Computed values

Q: What does PET-OMat-S (machine-learned potential) give for ordered Cd0.25Hg0.25Zn0.5Te [Pm] (-2.4% biaxial strain parallel to (001))?
A: The elastic strain energy is 7.996 meV atom⁻¹ and the average in-plane stress (σ_xx + σ_yy)/2 (tensile > 0) is -1.635 GPa.

Q: What does EAM (force field) give for PtPd4Ag3Au [Imm2] (+3.38% shear strain between [001] and [100])?
A: The elastic strain energy is 3.501 meV atom⁻¹ and the stress in shear is 2.131 GPa.

Q: What does PBEsol give for MgSn2As2 [Cmc21] (+1% strain applied along the [100] axis) (remark: doubtful)?
A: The elastic strain energy is 0.484 meV atom⁻¹.

Task: estimate the PBEsol result for ordered In0.4Ga0.6As0.8Sb0.2 [I-4m2] (+2% [100] uniaxial strain, lateral dimensions fixed).
Answer: elastic strain energy 3.136 meV atom⁻¹ and tension-positive uniaxial stress 2.021 GPa

Task: estimate the SevenNet-0 (machine-learned potential) result for ScCoZn [Imma] (-2% biaxial strain parallel to (100)).
Answer: elastic strain energy 5.410 meV atom⁻¹ and average in-plane stress (σ_xx + σ_yy)/2 (tensile > 0) -2.898 GPa

Task: estimate the MACE-MPA-0 (machine-learned potential) result for CdCN2 [R-3m] (sheared by +3.6% between the [11-20] and [0001] axes).
Answer: elastic strain energy 0.950 meV atom⁻¹ and stress in shear 0.612 GPa

Q: What does PET-OMAD-S (machine-learned potential) give for Na3Ag3As2 [R-3m] (+1.2% strain applied along the [1-100] axis)?
A: The elastic strain energy is 0.345 meV atom⁻¹ and the tension-positive uniaxial stress is 0.402 GPa.

Task: estimate the PET-OMat-S (machine-learned potential) result for Ru3PtAl4 [R-3m] (+1.5% biaxial strain in the (0001) plane).
Answer: elastic strain energy 7.155 meV atom⁻¹ and average in-plane stress (σ_xx + σ_yy)/2 (tensile > 0) 5.489 GPa

Task: estimate the PET-OMAD-S (machine-learned potential) result for Ag3AuCd2O8 [P-1] (-2.4% biaxial strain parallel to (010)).
Answer: elastic strain energy 7.876 meV atom⁻¹ and average in-plane stress (σ_xx + σ_yy)/2 (tensile > 0) -4.354 GPa

Q: What does SOGGA give for Ag5SbS4 [C2/m] (+2% uniaxial strain along [100], other dimensions held)?
A: The elastic strain energy is 2.930 meV atom⁻¹ and the tension-positive uniaxial stress is 2.503 GPa.

Task: estimate the r²SCAN result for LaAlTeSe [Pm] (-2.25% strain applied along the [010] axis).
Answer: elastic strain energy 3.235 meV atom⁻¹ and tension-positive uniaxial stress -1.672 GPa

Task: estimate the PET-OMAD-S+D3(BJ) (machine-learned potential) result for C2H4S2 [Pna21] (sheared by +2.25% between the [010] and [100] axes) (remark: doubtful: it relaxed to a cell whose proportions differ from the given one's by over 8%).
Answer: elastic strain energy 0.222 meV atom⁻¹ and stress in shear 0.032 GPa

Task: estimate the r²SCAN result for RhAs [Pnma] (+1.6% [001] uniaxial strain, lateral dimensions fixed) (remark: doubtful).
Answer: elastic strain energy 2.667 meV atom⁻¹

Q: What does PET-OMat-S (machine-learned potential) give for LaMnSbO6 [P312] (-1% biaxial strain parallel to (0001))?
A: The elastic strain energy is 2.255 meV atom⁻¹ and the average in-plane stress (σ_xx + σ_yy)/2 (tensile > 0) is -2.691 GPa.

Q: What does CHGNet 0.3.0 (machine-learned potential) give for Pd2In3 [P-3m1] (+2.4% biaxial strain parallel to (0001))?
A: The elastic strain energy is 4.419 meV atom⁻¹ and the average in-plane stress (σ_xx + σ_yy)/2 (tensile > 0) is 1.483 GPa.

Task: estimate the r²SCAN result for WTiSn2Se8 [C2/m] (-1% biaxial strain in the (001) plane).
Answer: elastic strain energy 1.198 meV atom⁻¹ and average in-plane stress (σ_xx + σ_yy)/2 (tensile > 0) -0.730 GPa